{"formula": "bare (100) surface of Si0.5Ge0.5, p(2×2) reconstructed with tilted dimers", "case": "etch step CH3Cl(g) → CH3 (on 1 Ge) + Cl (on 1 Si) (CH3Cl breaking its C-Cl bond), computational cell spanning 1.22 nm² in the surface plane", "xc": "r²SCAN+rVV10", "remark": "one random arrangement of the alloy", "change in the cell's outward dipole (at the transition state, from the surface before the step) [e Å]": 0.24, "Hirshfeld charge of the reacting Ge atom (at the transition state) [e]": -0.09, "Hirshfeld charge of the reacting C atom (at the transition state) [e]": -0.05, "Hirshfeld charge of the reacting Cl atom (at the transition state) [e]": 0.04, "change in the cell's outward dipole (with the products adsorbed, from the surface before the step) [e Å]": 0.00}
{"formula": "clean (10-10) surface of GaN", "case": "C atom (bonded to O and W, and to N of the surface) of intact adsorbed W(CO)6, adsorbed at a surface density of 1.01 × 10¹⁴ per cm²", "xc": "r²SCAN+rVV10", "remark": "at best metastable, as a reacted form is lower", "bond length C-O [Å]": 1.27, "bond length C-W [Å]": 2.26, "bond length C-N (to the surface) [Å]": 1.38, "height above the adsorbate-free surface's top heavy atom [Å]": 1.2}